DFT results

compound	space group	system	theory	remark	result	measured
UPuCl₈	I-4	-	r²SCAN+U	-	ΔHf -2.1 eV/atom	-
tungsten trifluoride (WF₃)	R32	-	r²SCAN+U	-	ΔHf -2.4 eV/atom	-
Co2PtS3	P42/mmc	-	r²SCAN+rVV10	-	volume 18 Å³/atom	-
Ba₂TaIrSe₆	P-3m1	-	DFT-PBEsol	-	crystallographic density Dx 7.37 g/cc	-
high-temperature hexagonal barium aluminate	-	-	DFT-HSE06	-	calculated band-gap energy 5.6 eV	BaAl2O4 (P63): band gap 5.8 eV (approximate)
Hf₃Nb₂Ga₃Si	P6₃/mcm	-	DFT-r2SCAN	-	volume 18 Å³/atom	-
Lu₆VSb₂	P-62m	double counting: fixed, kelvin: 600	PBEsol+DMFT at 600 K with a fixed double counting, paramagnetic	-	energy gap from paramagnetic DMFT 0.0 eV; DMFT mass enhancement 1.4; Sommerfeld coefficient γ per formula unit from DMFT 45.5 mJ/(mol K²); maximum persistent local magnetic moment along one axis in the paramagnetic state (DMFT) 1.1 μB; largest equal-time local moment along one axis in DMFT 2.23 μB	-
CuNi₂Cl₇	P-3	-	DFT-r2SCAN	-	volume 23 Å³/atom	-
CoSi₂O₅	Cccm	-	r²SCAN+U	the magnetic order is undecided	magnetization M 0.4 μ_B/atom	-
EuGa₂H₈	P-1	-	DFT-r2SCAN	-	volume 11 Å³/atom	-
Na₂LiAlH₆	P2₁/c	-	DFT-PBEsol	-	ΔHf -0.2 eV/atom	-
Li2SiF6	P42/m	-	DFT-HSE06	-	calculated minimum direct energy gap 10.18 eV; crystallographic density Dx 2.54 g/cc; energy relative to competing phases 35 meV per atom	Li2SiF6 (hexagonal, P321): density 2.8 g/cm³